Au2Zn2Sn in P4/mbm | r²SCAN | ε″ (interband, 0.5 eV) 109 | ε″ (interband, 0.75 eV) 83 | ε″ (interband, 1 eV) 58 | ε″ (interband, 1.25 eV) 48 | ε″ (interband, 1.5 eV) 38 | ε″ (interband, 2 eV) 18
MnNi6Zn in P4/mmm | r²SCAN | net magnetic moment μ 0.83 μB per atom
Sr3Pd4Sn2As2 in P-3m1 | r²SCAN | CIELAB lightness L* 70 | CIELAB a* 10 | CIELAB yellow-blue coordinate b* -1 | chroma C* 10
C17H12FNO in P-1 | r2SCAN+rVV10 | principal EFG component V_zz at the O site -15.1 ×10²¹ V/m² | EFG asymmetry parameter η at the O site 0.32 | magnitude of C_Q(O) 9.33 MHz | highest O NQR frequency 2.75 MHz | principal EFG component V_zz at the N site -6.92 ×10²¹ V/m² | EFG asymmetry parameter η at the N site 0.40
Pd4AuSn in C2/m | r²SCAN | principal EFG component V_zz at the Sn site 8.86 ×10²¹ V/m² | EFG asymmetry parameter η at the Sn site 0.20
Sr2Ca3Sb4 in P2_1/c | r2SCAN+rVV10 | Sb 5s orbital occupancy per atom 1.8 | barycentre of the filled part of the Sb 5s band referenced to the valence band edge E_v -8.70 eV | Sb 5p orbital occupancy per atom 4.7 | barycentre of the filled part of the Sb 5p band referenced to the valence band edge E_v -1.85 eV
RbPbNpCl6 in P-31c | r2SCAN+U | m(Np) 3.71 Bohr magnetons
Ba2ZrMoO6 in I4/mmm | r2SCAN+U | K/μ 1.90 | longitudinal wave speed c_L 6.64 km/s | transverse acoustic velocity 3.69 km/s | Debye-averaged speed of sound 4.11 km/s | Debye temperature (Θ_D) 505 K | amorphous limit of the lattice thermal conductivity 1.3 W/m·K
HfMnAl in Imma | r²SCAN | elastic stiffness C44 93.7 GPa | elastic stiffness C55 89.6 GPa | elastic stiffness C66 74.0 GPa
Ca2RhZn in P2_1/m | r²SCAN | hyperbolic bandwidth 0.00 eV | average interband contribution to Im(ε) in the 800–2500 nm range 28
LaCuGe in I4_1md | r²SCAN | magnitude of C_Q(Cu) 49.3 MHz | highest Cu NQR frequency 24.7 MHz | principal EFG component V_zz at the Ge site -1.49 ×10²¹ V/m² | EFG asymmetry parameter η at the Ge site 0.59 | magnitude of C_Q(Ge) 7.06 MHz | highest Ge NQR frequency 1.14 MHz
La3Bi2Te in P-3m1 | r2SCAN+rVV10 | E_form -1.50 eV/atom